LAK on r²SCAN geometries predicts that an In atom (with a share of the trapped electrons; neighbours O at 2.13 and 2.42 Å; nearest metal Zn at 3.34 Å; 2.55 Å from the defect) at interstitial H (charge -1; as a hydroxyl; nearest metals Zn at 2.4 Å, In at 2.6 Å, In at 2.6 Å, In at 2.9 Å and Zn at 3.2 Å) in a-InGaZnO₄ (low density, 4.75 g/cc) (remark: such values missed their lab check, which had only other elements; a learned potential made the glass; it may ionize in a larger cell; metals trap two of the electrons, and in HSE06 such forms are almost never as stable as charge +1) has a quadrupole coupling C_Q of ¹¹⁵In of -421 MHz and a field-gradient asymmetry η of 0.50.
LAK on r²SCAN geometries predicts that an In atom (bonded to 5 O; to 6 O without the defect; 2.63 Å from the defect) at an O vacancy (charge +2; the missing O was bonded to 3 In; nearest metals In at 2.1 Å, In at 2.6 Å, In at 3.4 Å, In at 3.5 Å and In at 3.5 Å) in amorphous InZnO_x (In/Zn = 2/1) (remark: such values missed their lab check, which had only other elements; a learned potential made the glass) has a quadrupole coupling C_Q of ¹¹⁵In of 193 MHz.
r²SCAN with semicore states gives an In atom (bonded to 5 O at 2.10 to 2.20 Å) in amorphous In-Ga-Zn-O (In:Ga:Zn = 4:2:3) (defect-free, quenched sample 3) (remark: such values missed their lab check, which had only other elements; a learned potential made the glass) a quadrupole coupling C_Q of ¹¹⁵In of 219 MHz.
HSE06 on r²SCAN geometries predicts that an In atom (bonded to 5 O; to 6 O without the defect; 2.50 Å from the defect) at an O vacancy (charge 0; the missing O was bonded to 3 In and 1 Ga; nearest metals Ga at 1.8 Å, In at 1.8 Å, In at 2.2 Å, In at 2.5 Å and Ga at 3.3 Å) in amorphous InGaO_x (In/Ga = 1/1) (remark: such values missed their lab check, which had only other elements; a learned potential made the glass) has a quadrupole coupling C_Q of ¹¹⁵In of -57 MHz.
HSE06 on r²SCAN geometries predicts that an In atom (bonded to 5 O; 3.95 Å from the defect) at an O vacancy (charge 0; the missing O was bonded to 3 In; nearest metals In at 1.7 Å, In at 2.0 Å, In at 2.1 Å, In at 3.7 Å and In at 3.7 Å) in amorphous InGaO_x (In/Ga = 3/1) (remark: such values missed their lab check, which had only other elements; a learned potential made the glass; the structure isn't a minimum in HSE06; it may ionize in a larger cell) has a quadrupole coupling C_Q of ¹¹⁵In of 191 MHz.
LAK on r²SCAN geometries predicts that an In atom (bonded to 5 O; 3.91 Å from the defect) at an O vacancy holding one H (charge -1; as H on metal; the missing O was bonded to 1 In and 2 Ga; nearest metals In at 1.6 Å, Ga at 1.7 Å, Ga at 2.0 Å, Zn at 3.4 Å and In at 3.8 Å) in amorphous In-Ga-Zn oxide (In:Ga:Zn = 1:2:1) (remark: such values missed their lab check, which had only other elements; a learned potential made the glass; metals trap two of the electrons, and in HSE06 such forms are almost never as stable as charge +1) has a quadrupole coupling C_Q of ¹¹⁵In of -279 MHz.
HSE06 on r²SCAN geometries predicts that an In atom (bonded to 5 O at 2.04 to 2.28 Å) in amorphous InZnO_x (In/Zn = 1/1) (defect-free, quenched sample 3) (remark: such values missed their lab check, which had only other elements; a learned potential made the glass) has a quadrupole coupling C_Q of ¹¹⁵In of -406 MHz.
DFT-r2SCAN predicts that an In atom (bonded to 6 O; 3.27 Å from the defect) at interstitial H (charge -1; as a hydroxyl; nearest metals In at 2.7 Å, In at 2.7 Å, In at 3.0 Å, In at 3.3 Å and In at 3.5 Å) in amorphous In-Ga-Zn-O (In:Ga:Zn = 3:1:1) (remark: such values missed their lab check, which had only other elements; a learned potential made the glass; it may ionize in a larger cell; metals trap two of the electrons, and in HSE06 such forms are almost never as stable as charge +1) has a quadrupole coupling C_Q of ¹¹⁵In of 196 MHz and a field-gradient asymmetry η of 0.82.
LAK on r²SCAN geometries gives an In atom (bonded to 5 O; 3.54 Å from the defect) at an O vacancy holding one H (charge -1; as H on metal; the missing O was bonded to 1 In, 1 Ga and 2 Zn; nearest metals In at 1.9 Å, Ga at 1.9 Å, Zn at 2.4 Å, Zn at 2.4 Å and Zn at 3.4 Å) in amorphous In-Ga-Zn-O (In:Ga:Zn = 2:1:3) (remark: such values missed their lab check, which had only other elements; a learned potential made the glass; it may ionize in a larger cell; metals trap two of the electrons, and in HSE06 such forms are almost never as stable as charge +1) a quadrupole coupling C_Q of ¹¹⁵In of -298 MHz.
LAK on r²SCAN geometries gives an In atom (bonded to 5 O; to 6 O without the defect; 2.69 Å from the defect) at interstitial H (charge -1; as a hydroxyl; nearest metals Zn at 2.4 Å, Zn at 2.5 Å, In at 2.7 Å, In at 2.7 Å and In at 3.5 Å) in amorphous InZnO_x (In/Zn = 5/1) (remark: such values missed their lab check, which had only other elements; a learned potential made the glass; it may ionize in a larger cell; metals trap two of the electrons, and in HSE06 such forms are almost never as stable as charge +1; includes a lasting rearrangement of the glass) a quadrupole coupling C_Q of ¹¹⁵In of 247 MHz.
HSE06 on r²SCAN geometries gives an In atom (bonded to 6 O at 2.10 to 2.53 Å) in amorphous In-Ga-Zn-O (In:Ga:Zn = 4:1:1) (defect-free, quenched sample 4) (remark: such values missed their lab check, which had only other elements; a learned potential made the glass) a quadrupole coupling C_Q of ¹¹⁵In of -110 MHz.
HSE06 on r²SCAN geometries gives an In atom (bonded to 5 O; 3.12 Å from the defect) at interstitial H (charge +1; as a hydroxyl; nearest metals In at 2.6 Å, In at 2.6 Å, Ga at 2.7 Å, In at 3.1 Å and Zn at 3.2 Å) in amorphous In-Ga-Zn-O (In:Ga:Zn = 10:1:1) (remark: such values missed their lab check, which had only other elements; a learned potential made the glass) a quadrupole coupling C_Q of ¹¹⁵In of 122 MHz.